Formula, Space group, Case, Functional, Remark, "τ_ideal (true shear stress, first peak) [GPa]"
columbium, Im-3m, pure shear stress on the (110) plane in the [1-11] direction, RPBE, the same calculation in r2SCAN missed its lab check, 6.64
elemental tantalum, Im-3m, pure shear stress on the (112) plane in the [-1-11] direction, RPBE, the same calculation in r2SCAN missed its lab check; in r2SCAN an instability sets in before the peak, 5.98